DFT results

monoclinic YMn₃Ga₉ (space group C2/m), +3% uniaxial strain along [001], other dimensions held; PET-OMat-S (machine-learned potential); energy relative to the unstrained cell 5.388 meV/atom; uniaxial stress, positive in tension 3.492 GPa
In2Ga4AlSb7 (space group R3m), +4.5% biaxial strain in the (11-20) plane, other dimensions held; PBEsol; energy relative to the unstrained cell 39.28 meV/atom; mean in-plane stress, positive in tension 4.213 GPa
monoclinic TiSb₃P (space group Pm), +3% uniaxial strain along [010], other dimensions held; HSE06 (remark: doubtful); energy relative to the unstrained cell 7.048 meV/atom
trigonal Rb₃Cs₃Cd₆AsP₅ (space group P31m), -2.25% uniaxial strain along [1-100], other dimensions held; r2SCAN; energy relative to the unstrained cell 4.871 meV/atom; uniaxial stress, positive in tension -2.049 GPa
tetragonal Y₂AgCd (space group P4/mmm), +2.4% biaxial strain in the (001) plane; r2SCAN (remark: doubtful); energy relative to the unstrained cell 9.334 meV/atom
trigonal ZnBi₂ (space group P3̄m1), +3.6% shear strain between [1-100] and [0001]; optB88-vdW (remark: doubtful); energy relative to the unstrained cell -0.973 meV/atom
orthorhombic ordered Sr₀.₅Ca₀.₅MgAg₂ (space group Pmm2), +1.2% biaxial strain in the (010) plane; PET-MAD-S 1.6 (machine-learned potential); energy relative to the unstrained cell 1.323 meV/atom; mean in-plane stress, positive in tension 0.731 GPa
HgCdSTe (space group R3m), -1% biaxial strain in the (0001) plane; rev-vdW-DF2; energy relative to the unstrained cell 1.367 meV/atom; mean in-plane stress, positive in tension -0.704 GPa
lonsdaleite Ge, +4.5% shear strain between [0001] and [1-100]; MACE-MPA-0 (machine-learned potential); energy relative to the unstrained cell 6.091 meV/atom; shear stress 1.813 GPa
cubic FeNi₃S₄ (space group P4̄3m), +2% biaxial strain in the (001) plane; MACE-MPA-0 (machine-learned potential); energy relative to the unstrained cell 4.744 meV/atom; mean in-plane stress, positive in tension 2.167 GPa
cubic CrSi (space group P2₁3), +3% biaxial strain in the (111) plane, other dimensions held; PBEsol; energy relative to the unstrained cell 32.03 meV/atom; mean in-plane stress, positive in tension 13.57 GPa
orthorhombic PF₃ (space group Ama2), +1.5% biaxial strain in the (100) plane, other dimensions held; r2SCAN+D3(BJ); energy relative to the unstrained cell -0.625 meV/atom; mean in-plane stress, positive in tension 0.323 GPa
tetragonal TiAu₄ (space group I4/m), -2% biaxial strain in the (001) plane; optPBE-vdW; energy relative to the unstrained cell 4.164 meV/atom; mean in-plane stress, positive in tension -1.866 GPa
orthorhombic Co₂Pd₆Ni (space group Fmmm), +1.5% biaxial strain in the (001) plane; EAM (force field); energy relative to the unstrained cell 2.947 meV/atom; mean in-plane stress, positive in tension 2.193 GPa
tetragonal TiPt₂Al₅ (space group I4/mmm), +2.4% uniaxial strain along [100]; PET-OMAD-S (machine-learned potential); energy relative to the unstrained cell 3.686 meV/atom; uniaxial stress, positive in tension 3.368 GPa
Ti2AlC MAX phase (space group P63/mmc), -3% uniaxial strain along [1-100], other dimensions held; SevenNet-0 (machine-learned potential); energy relative to the unstrained cell 9.565 meV/atom; uniaxial stress, positive in tension -7.434 GPa
cubic Li₆PO₅I (space group F4̄3m), +3% biaxial strain in the (001) plane; MACE-MPA-0 (machine-learned potential); energy relative to the unstrained cell 7.532 meV/atom; mean in-plane stress, positive in tension 3.196 GPa
monoclinic Cu₂Al₉ (space group P2₁/c), +6.75% shear strain between [010] and [100]; EAM (force field); energy relative to the unstrained cell 3.752 meV/atom; shear stress 1.181 GPa
orthorhombic Ba₄Au₂BiP (space group Pmmm), +2.25% shear strain between [001] and [010]; MACE-MPA-0 (machine-learned potential); energy relative to the unstrained cell 0.565 meV/atom; shear stress 0.237 GPa
monoclinic Cu₂GeS₃, -3% biaxial strain in the (100) plane; SevenNet-0 (machine-learned potential); energy relative to the unstrained cell 12.53 meV/atom; mean in-plane stress, positive in tension -3.546 GPa
monoclinic Co₂Pt₂Cu₃ (space group C2/m), +0.75% biaxial strain in the (001) plane; MACE-MPA-0 (machine-learned potential); energy relative to the unstrained cell 1.287 meV/atom; mean in-plane stress, positive in tension 2.102 GPa
monoclinic C₄H₄N₈O₂ (space group P2₁/c), +2.4% uniaxial strain along [001]; r2SCAN+D3(BJ); energy relative to the unstrained cell 0.055 meV/atom; uniaxial stress, positive in tension 0.093 GPa
MoTe₂, nanosheet, +3.2% biaxial strain in its plane; PET-OMAD-S (machine-learned potential); energy relative to the unstrained cell 20.86 meV/atom; mean in-plane stress, positive in tension 2.678 N/m
rhombohedral Ag₈In₃Sn (space group R3m), +1% uniaxial strain along [0001]; PET-OMat-S (machine-learned potential); energy relative to the unstrained cell 0.497 meV/atom; uniaxial stress, positive in tension 0.752 GPa
α-As₂Te₃ (space group C2/m), +3% uniaxial strain along [001]; PET-MAD-S 1.6+D3(BJ) (machine-learned potential); energy relative to the unstrained cell 1.935 meV/atom; uniaxial stress, positive in tension 0.696 GPa
monoclinic Ba₆Se₄S (space group C2/m), +2% biaxial strain in the (100) plane; PBEsol; energy relative to the unstrained cell 4.403 meV/atom; mean in-plane stress, positive in tension 0.992 GPa
Ga2STe2 (space group Imm2), -0.75% biaxial strain in the (100) plane; PBEsol; energy relative to the unstrained cell 0.936 meV/atom; mean in-plane stress, positive in tension -0.590 GPa
anti-NiAs-type NbN, +2.25% shear strain between [0001] and [1-100]; PET-OMAD-S (machine-learned potential); energy relative to the unstrained cell 2.978 meV/atom; shear stress 4.109 GPa
orthorhombic ordered Zr₀.₂₅Ti₁.₇₅N (space group Amm2), +1.6% uniaxial strain along [100]; PET-OMat-S (machine-learned potential); energy relative to the unstrained cell 3.323 meV/atom; uniaxial stress, positive in tension 5.092 GPa
Ag3Sn (space group P63/mmc), -1.6% biaxial strain in the (10-10) plane; PET-OMat-S (machine-learned potential); energy relative to the unstrained cell 2.488 meV/atom; mean in-plane stress, positive in tension -1.263 GPa
cubic Ta (space group Im3̄m), +1.12% shear strain between [001] and [110]; PET-MAD-S 1.6 (machine-learned potential); energy relative to the unstrained cell 0.289 meV/atom; shear stress 0.504 GPa
orthorhombic perovskite SrZrO₃ (space group Pnma), -1.2% uniaxial strain along [100]; r2SCAN; energy relative to the unstrained cell 1.356 meV/atom; uniaxial stress, positive in tension -2.603 GPa